{"compound": "reaction Cu(iPr-amd)* + H* → Cu* + HiPr-amd* on Cu(111)", "system": "HiPr-amd: N,N'-diisopropylacetamidine, iPr-amd: N,N'-diisopropylacetamidinate", "method": "r2SCAN+rVV10//rev-vdW-DF2", "remark": "this method puts whole depositions too far uphill", "reaction energy (each species adsorbed separately) [eV]": 0.24}
{"compound": "reaction Al(N(CH3)2)(Cp)* → Al(N(CH3)2)* + (Cp)* on Al-terminated γ-TiAl(110)", "method": "rev-vdW-DF2", "remark": "this method puts whole depositions too far uphill", "reaction energy (each species adsorbed separately) [eV]": 0.69}